compound  symmetry  system  method  mean outward shift of the defect site's first shell of neighbours [Å]  largest shift of a host atom [Å]
SrScAs  P4/nmm  neutral Sc-on-As antisite, 48-atom cell  DFT-r2SCAN  -0.042  0.345
NpSbTe  P4/nmm  neutral Te-on-Sb antisite, 24-atom cell  DFT-PBEsol  0.018  0.046